Calculated properties

SrPd2Ga [P63/mmc]
functional: r²SCAN
energy above competing phases: 28 meV/atom
states at Fermi level: 0.44 per eV per atom